Computed values

Compound  Space group  System  Functional  Result
CsInS3  P21/c  -  HSE06@PBE  theoretical VBM–CBM gap 3.09 eV
Ti3NiSi4  #25  at 4 gigapascals  PBE  lattice parameter a 3.619 Å; length of lattice vector b 6.800 Å; c-axis lattice parameter 4.512 Å; theoretical density 4.705 g cm⁻³; mean nearest-neighbour distance 2.450 Å; minimum first-shell distance around Ti 2.502 Å